DFT results

crystal	space group	case	functional	remark	result
gas-phase dissociation Ga(allyl)2 → Ga(allyl) + allyl	-	-	r2SCAN-D4//ωB97X-D3(BJ)	not checked against measurements	D_0 0.52 eV
monoclinic HfO2	-	(F_O + S_O) complex, charge +1, on the O site with 3 Hf at 2.04 to 2.14 Å, atom: F with 3 Hf at 2.19 to 2.32 Å, 5 O at 2.47 to 2.71 Å and 1 S at 2.65 Å, part of the defect	HSE06 ΔSCF on r2SCAN geometries	such values missed their lab check, which had only other elements	F 1s core-level binding energy shift relative to substitutional F on the O site in charge state +1 -0.55 eV
gas-phase dissociative ionization e⁻ + Ta(NtBu)(NMe2)2 → Ta(NtBu)(NMe2)⁺ + NMe2 + 2 e⁻	-	-	ωB97M-V//ωB97X-D3(BJ)	not checked against measurements	thermodynamic threshold (T = 0 K) 10.05 eV
MgO	#225	point defect Zr_Mg, most stable geometry for each charge state	DD-r2SCAN	not checked against measurements	charge-state transition level (1+/0) referenced to the VBM 7.02 eV; rate of change with pressure of ET − EV for the (+1/0) level 7 meV/GPa; pressure coefficient of EC − ε(+1/0) 58 meV/GPa
(0 1 -1)/(-4 5 -1) asymmetric tilt boundary of fcc copper with a 49.1° rotation around the common [111] axis	-	-	LAK + Landauer transport	the same calculation in r2SCAN missed its lab check; a form of nearly equal energy has another resistance	resistance–area product (RA) 0.204 fΩ m²; mean electron reflectivity seen from the (0 1 -1) grain 19.5 %; mean electron reflectivity seen from the (-4 5 -1) grain 18.9 %; Landauer conductance per unit cross-sectional area 0.9425 ×10¹⁵ S/m²
single Mg atom on freestanding monolayer 1H-TaS2 with an O_S substitutional defect in the upper face	-	relaxed adsorption geometry, approach from above	rev-vdW-DF2	-	electrons lost by Mg according to Bader charge analysis 1.64 e; Hirshfeld magnetic moment of Mg 0.00 Bohr magnetons; net spin magnetization 0 Bohr magnetons; shortest Mg–O distance d_min 1.93 Å; shortest Mg–S distance d_min 2.40 Å; shortest Mg–Ta distance d_min 3.12 Å
Ir(CH2CHCH2)(CH2CCH2) adsorbate on IrSi(011) with Si termination, indexed with axes b < a < c	-	-	rev-vdW-DF2	-	Bader charge on the adsorbate (net) -1.34 e; work function change upon adsorption at one adsorbate per 1.57 nm² -0.50 eV; harmonic ν_max of the adsorbate 3112 cm⁻¹
Si44N62H26 supercell representing amorphous SiN:H with 20 at% H	-	reaction Si-N + NH3 → Si-NH2 + H-N of one molecule with one Si-N bond, at one 1.78 Å bond picked for a low transition state, with the attacked Si bonded to 1 H and 3 N, and the leaving N to 3 Si at angles of 107° and 120° to the bond, before the molecule comes	r2SCAN+rVV10	the glass is a bond-switching model	Bader charge on the attacked Si atom 2.97 e; net Bader charge on the departing N -2.31 e
amorphous Si3N4 with 4.3×10¹⁴ cm⁻² NH2 and 4.3×10¹⁴ cm⁻² NH	-	H2O adsorbed on a full inhibitor layer of CF3COOH (bound by CF3COOH + NH2* → C2O2F3* + NH3; 3.4 per nm²), supercell area of 1.16 nm²	HSE06-D3(BJ)//r2SCAN+rVV10	r2SCAN+rVV10 missed its lab check on layers' densities and losses; one patch of a glass that a learned potential made; the slab has a lower form	molecular adsorption energy, E(surface + molecule) − E(surface) − E(molecule) -0.57 eV
low-density non-crystalline InGaZnO4 (mass density 5.53 g/cm³)	-	O atom (bonded to 1 In and 2 Ga; 2.76 Å from the defect) (the lower in coupling of 2 such) at an O vacancy holding two H (charge +2; as one H on metal and a hydroxyl; the missing O was bonded to 2 In, 1 Ga and 1 Zn; nearest metals Ga at 1.7 Å, Zn at 2.0 Å, In at 2.6 Å, In at 2.9 Å and Ga at 3.1 Å)	HSE06 on r2SCAN geometries	such values missed their lab check; a learned potential made the glass	¹⁷O quadrupolar coupling constant C_Q 5.89 MHz
Pt(MeCp)Me3 adsorbed on fluorinated monoclinic ZrO2(-111), with 18.0 F per nm²	-	coverage 0.75 per nm², intact	HSE06-D3//r2SCAN+rVV10	not checked against measurements; the surface is metastable, as it has a lower form; a bond of the surface opens	binding energy to the surface (negative if bound) -0.96 eV
Pd5B2	C2/c	-	r2SCAN+rVV10//rev-vdW-DF2	not checked against measurements; counts from a falsely ferromagnetic state of an element	ΔfG at T = 200 °C within the harmonic approximation -0.293 eV atom⁻¹; ΔfG at T = 300 °C within the harmonic approximation -0.296 eV atom⁻¹; ΔfG at T = 400 °C within the harmonic approximation -0.300 eV atom⁻¹
Ge(111) surface covered with adsorbed hydrogen	-	reaction SiH3(g) + H* → SiH4(g) (abstraction by a radical) at a surface Ge atom, surface supercell of 1.25 nm²	RPBE//r2SCAN+rVV10	not checked against measurements; other bonds change too	adsorption energy before reaction, E(adsorbed) − E(separated) -0.07 eV
α-cristobalite SiO2(101) with 4.9 single silanols per nm²	-	Zn atom (in C2H5Zn; bonded to C, and to O of the surface) of the adsorbed product of the step O-SiMe3* + ZnEt2 → O-ZnEt* + SiMe3Et (earlier: SiMe3(NMe2) binds at O-H and loses NMe2 as HNMe2), coverage 0.61 per nm²	r2SCAN ΔSCF on r2SCAN+rVV10 geometries	not checked against measurements; the product may have lower forms	core-level Zn 2p3/2 binding-energy shift (relative to Zn bonded to 2 C in gaseous ZnEt2) -0.26 eV; initial-state part of the Zn 2p3/2 shift (relative to Zn bonded to 2 C in gaseous ZnEt2) 0.21 eV; final-state (screening) part of the Zn 2p3/2 shift (relative to Zn bonded to 2 C in gaseous ZnEt2) -0.47 eV
electron-impact ion-pair formation from gas-phase HfCl2(NH2)2 yielding HfCl2(NH2)⁺ and NH2⁻	-	-	CCSD(T)//ωB97X-D3(BJ)	not checked against measurements	thermodynamic threshold (T = 0 K) 10.99 eV
reaction MoI* → Mo* + I* on Mo/N-terminated β-Mo2N(001)	-	-	rev-vdW-DF2	-	Mo–I distance in the transition state, breaking bond 3.20 Å; magnitude of the TS imaginary frequency with the slab atoms held fixed 33 cm⁻¹; Bader charge on the adsorbate in the transition state (net) -0.36 e; ZPE correction to Ea,fwd -0.01 eV
non-crystalline Al2O3 with 7.2 surface OH groups per square nanometer	-	tetraisopropoxohafnium adsorbed, supercell area of 2.22 nm²	r2SCAN+rVV10	includes a surface proton's move; one patch of a glass that a learned potential made; the slab has a lower form	shortest distance from the molecule's O to the surface's Al 1.83 Å; shortest distance from the molecule's Hf to the surface's O 2.35 Å; largest Hf-O bond stretch on adsorption 18 %; net charge of the adsorbed molecule by Bader charge analysis -0.09 e
O-site N in amorphous In-Ga mixed oxide ([In]:[Ga] = 1:1)	-	in place of an O atom that had two Ga neighbors at 1.84 and 1.86 Å and one In neighbor at 2.08 Å	r2SCAN	a learned potential made the glass; not checked against measurements, and a related check on crystals missed; a single hole may be bound too weakly; one site in one model	charge-state transition level (1+/0) under the CBM 0.38 eV; charge-state transition level (0/1-) under the CBM 0.16 eV; charge-state transition level (1+/0) referenced to the VBM 1.22 eV; charge-state transition level (0/1-) referenced to the VBM 1.44 eV
gaseous RuCl2Br	-	name: bromodichlororuthenium	ωB97M-V//ωB97X-D3(BJ)	-	electronic energy of the S = 5/2 state relative to the S = 3/2 state 0.41 eV; ΔEel(quartet → doublet) 0.44 eV
dissociative ionization of gas-phase W(CF3)Cl5 by electron impact to give W(CF3)Cl4⁺ + Cl + 2e⁻	-	-	B2GP-PLYP-D3(BJ)//ωB97X-D3(BJ)	not checked against measurements	thermodynamic threshold (T = 0 K) 10.65 eV
antipolar orthorhombic (Pbca) Hf0.5Zr0.5O2 with Si on 3.12% of the cation sites	-	stress-free, one quasi-random Zr16Hf15SiO64 cell	r2SCAN+rVV10	not checked against measurements	relative energy with respect to the ferroelectric Pca2_1 phase -0.6 meV per formula unit
Mg2Ni3P	#166	-	RPBE	not checked against measurements	AFS (sum of spin-up and spin-down) 28.7 Å⁻²; Fermi velocity averaged over the Fermi surface 4.94 ×10⁵ m/s; density of states at the Fermi level 0.587 states/(eV atom)
gas-phase dissociative electron attachment e⁻ + Si(nPr)(OMe) → Si(nPr) + OCH3⁻	-	-	ωB97M-V//ωB97X-D3(BJ)	not checked against measurements	thermodynamic threshold (T = 0 K) 3.24 eV
the gas-phase reaction ZrF4(PH3) → ZrF4 + PH3	-	-	ωB97M-V//PBE0-D3(BJ)	not checked against measurements	bond dissociation enthalpy at 298 K 35.7 kJ/mol; Gibbs free energy of reaction at 298 K and 1 bar -1 kJ/mol; Gibbs free energy of reaction at 500 K and 1 bar -27 kJ/mol; Gibbs free energy of reaction at 700 K and 1 bar -53 kJ/mol